compound; space group; method; remark; result
C3H8N2S2; P2_1/c, No. 14; r2SCAN with spin–orbit coupling; -; "hole-band spin splitting 0.00 meV; coefficient α of the SOC-induced valence-band spin splitting 0.00 eV Å; energy separation of the spin-split conduction bands 0.00 meV; spin-splitting parameter α of the conduction band 0.00 eV Å"
C18H12CuN6S4; P-1, No. 2; r2SCAN+rVV10; -; magnetization 0.023 T
Ag1 Ga2 La1 Rh1; P4/nmm, No. 129; DFT (r2SCAN); -; formation energy -0.65 eV atom⁻¹
Au1 Ba2 In4 Pd1; Amm2, No. 38; DFT (r2SCAN); -; "barium 5p occupation number per atom 6.0; barium 5p band centre (filled states only, Fermi level at zero) -14.04 eV; palladium 4d occupation number per atom 9.4; palladium 4d band centre (filled states only, Fermi level at zero) -3.04 eV; gold 5d occupation number per atom 9.6; gold 5d band centre (filled states only, Fermi level at zero) -4.95 eV"
Co1 Nb6 Ru1; Pm-3, No. 200; DFT (r2SCAN); -; net magnetic moment μ 0.00 μB per atom
K1 Nb1 S2; P6_3/mmc, No. 194; DFT (r2SCAN); -; "potassium 3p occupation number per atom 6.0; band center ε_3p − E_VBM of occupied K states -15.89 eV; niobium 4d occupation number per atom 4.2; band center ε_4d − E_VBM of occupied Nb states -3.29 eV; sulfur 3p occupation number per atom 4.7; band center ε_3p − E_VBM of occupied S states -4.33 eV"
Al1 Ge1 Pr1; I4_1md, No. 109; DFT (r2SCAN); -; formation energy -0.78 eV atom⁻¹
Pt1 Sm1 Sn1; Pnma, No. 62; DFT (r2SCAN); -; worst-axis resistivity scaling figure of merit ρ0 × λ 30.0 ×10⁻¹⁶ Ω m²
Ga1 Sc2 Zn1; P4/mmm, No. 123; DFT (r2SCAN); metallic, and in good metals electrons carry most of the heat; "κe at 300 K (Wiedemann–Franz, PBEsol) 33 W/m-K; ratio of bulk modulus to shear modulus 1.65; longitudinal sound velocity 5.49 km s⁻¹; transverse speed of sound 3.18 km s⁻¹; average sound velocity 3.53 km s⁻¹; characteristic Debye temperature Θ 397 K; theoretical minimum κL 0.94 W/m-K"
Cu5 Sb2; Ibam, No. 72; DFT (r2SCAN); -; "ωp 5.00 eV; RMS Fermi velocity 6.97 ×10⁵ m/s; product of resistivity and mean free path 14.5 ×10⁻¹⁶ Ω m²; plasma frequency along the direction where it is lowest 4.85 eV; maximum plasma frequency 5.28 eV; resistivity–mean free path product along the best axis 13.1 ×10⁻¹⁶ Ω m²"
Cl6 La1 Sn1 Tl1; P-31c, No. 163; r2SCAN+rVV10; -; "shortest La–Cl distance 2.80 Å; shortest Sn–Cl distance 2.83 Å; shortest Tl–Cl distance 3.17 Å"
Bi1 Ni1 O4; I4_1md, No. 109; r2SCAN+U; -; effective mass of electrons 0.50 mₑ